Calculated properties

OH-terminated α-cristobalite SiO2(101) with 4.9 single Si-OH groups per nm², band of the antisymmetric Si-O stretch of O bonded to Mg and two Si (one mode per cell) at the reacting site after the step Mg-O-H* + HfCl4 → Mg-O-HfCl3* + HCl (earlier: MgCp2 binds at O-H and loses Cp as CpH, then H2O replaces the grafted group's Cp with OH, releasing CpH), computational cell 1.6 nm² in area by PBEsol (remark: the product may have lower forms) → average length of the stretching bonds 1.661 angstrom
InP(110) (bare), band of the Hf-Cl stretch of Cl bonded to Hf (one mode per cell) at the reacting site after the step HfCl4 → HfCl3* + Cl*, computational cell 1.5 nm² in area by r2SCAN+rVV10 (remark: the product may have lower forms) → average length of the stretching bonds 2.284 angstrom
H-saturated Si(100)-2×1 (two H per dimer, one on each Si), band of the C-C stretch of CH bonded to two C (mixed with the bend of CH bonded to two C; the highest in wavenumber of 4 such; 2 modes per cell) at the reacting site after the step Si-H* + SiPh(OMe)3 → Si-SiPh(OMe)2* + MeOH, computational cell 1.2 nm² in area by rev-vdW-DF2 (remark: the product may have lower forms) → average length of the stretching bonds 1.399 angstrom
β-phase Si3N4 (0001) surface with areal densities of 6.0 NH2/nm² and 6.0 NH/nm², band of the Si-N stretch of NH2 bonded to Hf and Si (one mode per cell) at the reacting site before the step N-Hf(NH2)(NEtMe)2* + NH3 → N-Hf(NH2)2(NEtMe)* + HNEtMe (earlier: Hf(NEtMe)4 binds at N-H and loses NEtMe as HNEtMe, then NH3 replaces the grafted group's NEtMe with NH2, releasing HNEtMe), computational cell 1.5 nm² in area by PBEsol → average length of the stretching bonds 1.764 angstrom
bare W(110) surface, band of the Mo-Cl stretch of Cl bonded to Mo (one mode per cell) at the reacting site before the step MoO2Cl* → MoO2* + Cl* (earlier: MoO2Cl2 dissociates at its bond to Cl), computational cell 1.1 nm² in area by PBEsol (remark: other bonds also changed, which the equation doesn't show) → average length of the stretching bonds 2.277 angstrom
hydroxylated bixbyite Y2O3(111) surface with 3.1 bridging OH/nm², band of the Mo-Cl stretch of Cl bonded to Mo (mixed with the skeletal bend at Mo bonded to Cl and three O; one mode per cell) at the reacting site after the step O-H* + MoO2Cl2 → O-MoO2Cl* + HCl, computational cell 1.9 nm² in area by r2SCAN+rVV10 (remark: the product may have lower forms) → average length of the stretching bonds 2.268 angstrom, k∥ (Cartesian, interatomic, along the bond) 16.0 eV/Å², weight of the assigned motion in the band 72 %
InAs(110) (bare), band of the symmetric Mo-O stretch of O bonded to In and Mo (one mode per cell) at the reacting site after the step MoO2Cl2 → MoO2Cl* + Cl*, computational cell 1.6 nm² in area by PBEsol (remark: the product may have lower forms) → average length of the stretching bonds 1.724 angstrom
hydroxylated α-Al2O3(0001) surface with 15.3 bridging OH groups per nm², band of the O-H stretch of weakly hydrogen-bonded OH bonded to two Al (the higher in wavenumber of 2 such; 2 modes per cell) at the reacting site after the step Ru(chd)(CO)3 → Ru(chd)(CO)2* + CO (chd = 1,3-cyclohexadiene), computational cell 1.4 nm² in area by rev-vdW-DF2 (remark: the product may have lower forms) → average length of the stretching bonds 0.968 angstrom
bare Mo(110) surface, band of the Mo-O stretch of O bonded to C and three Mo (mixed with the skeletal bend at Mo bonded to 10 Mo and O; the lower in wavenumber of 2 such; one mode per cell) at the reacting site before the step OMe* → H2C=O* + H* (earlier: OMe is adsorbed alone), computational cell 1.1 nm² in area by rev-vdW-DF2 → average length of the stretching bonds 2.216 angstrom
bare Ru(0001), band of the C-H stretch of CH3 bonded to N (the 7th highest in wavenumber of 7 such; one mode per cell) at the reacting site after the step Ta(NMe2)5 → Ta(NMe2)4* + NMe2*, 1.0 nm² cell by rev-vdW-DF2 (remark: the product may have lower forms) → average length of the stretching bonds 1.129 angstrom
p(2×2) asymmetric-dimer phase of bare Ge(100), band of the symmetric Si-C stretch of CH3 bonded to Si (one mode per cell) at the reacting site after the step SiMe3(NMe2) → SiMe3* + NMe2*, computational cell 1.3 nm² in area by r2SCAN+rVV10 (remark: the product may have lower forms) → average length of the stretching bonds 1.872 angstrom, k∥ (Cartesian, interatomic, along the bond) 14.2 eV/Å²
4H-SiC(0001) with one Si–OH bond at every outermost Si atom, band of the O-H stretch of hydrogen-bonded OH bonded to Si (7 modes per cell) at the reacting site before the step O-H* + Hf(NMe2)4 → O-Hf(NMe2)3* + HNMe2, computational cell 1.0 nm² in area by PBEsol (remark: an idealized termination) → average length of the stretching bonds 0.986 angstrom
clean Si0.25Ge0.75(001) (2 × 1), band of the symmetric As-H stretch of AsH2 bonded to Si (one mode per cell) at the reacting site after the step AsH3(g) → AsH2* + H* (at the two atoms of one dimer (bare Si and bare Si)), computational cell 2.5 nm² in area by rev-vdW-DF2 (remark: the product may have lower forms) → average length of the stretching bonds 1.541 angstrom
hydroxylated monoclinic HfO2(001), with 7.6 bridging OH per nm², band of the antisymmetric Hf-O stretch of O bonded to three Hf (the 3rd highest in wavenumber of 3 such; one mode per cell) at the reacting site after the step O-H* + O-HfCl3* → (O)2HfCl2* + HCl (earlier: HfCl4 binds at O-H and loses Cl as HCl; one surface proton had also moved), 1.1 nm² cell by rev-vdW-DF2 (remark: the product may have lower forms) → average length of the stretching bonds 2.006 angstrom
clean Si0.75Ge0.25(001) (2 × 1), band of the antisymmetric As-H stretch of AsH2 bonded to Si (one mode per cell) at the reacting site after the step AsH3(g) → AsH2* + H* (at the two atoms of one dimer (bare Si and bare Si)), computational cell 2.4 nm² in area by rev-vdW-DF2 (remark: the product may have lower forms) → average length of the stretching bonds 1.541 angstrom
bare Ta(110), band of the C-H stretch of CH bonded to two C and Ta (one mode per cell) at the reacting site after the step RuCp2 → Ru(C5H5)* + C5H5*, 1.2 nm² cell by rev-vdW-DF2 (remark: the product may have lower forms) → average length of the stretching bonds 1.090 angstrom